Cu diffusion along the Σ3(112)[1-10] symmetric tilt GB in fcc Rh was studied in PBEsol (remark: the same calculation in r2SCAN missed its lab check), where its segregation energy from its most stable site in bulk Rh (negative if bound) equals -0.17 eV. Hf diffusion along the coincidence interface of Rh(111) with Ti-terminated TiN(111) (matched at 16:13 surface cells, rotated by 13.9°, TiN strained by -0.4% and -0.4%) was studied in PBEsol (remark: the same calculation in r2SCAN missed its lab check; an idealized interface; metastable, as the host can rebuild around the defect), where its segregation energy from its most stable site in bulk Rh (negative if bound) equals 0.00 eV.